Computed values

formula	system	method	remark	average net Bader charge of H2O with 1 cation neighbor at the lower-vacuum-level surface [e]
a free-standing (101) film of 5 cation layers cut from tetragonal (P42/nmc) HfO2	indexed on a 3.6 × 3.6 × 5.2 Å cell, with 4 H2O taken up on each face per 45 Å² cell	r2SCAN+rVV10	not checked against measurements; it may have no barrier to the lower form; some molecules are loosely bound and turn easily; sensitive to the arrangement of H; only metastable	0.01